DFT results

| Compound | Symmetry | Case | Method | IP [eV] |
|---|---|---|---|---|
| MgAgCl3 | R-3 | (10-11) surface, 10.7 Å film | PBEsol | 6.87 |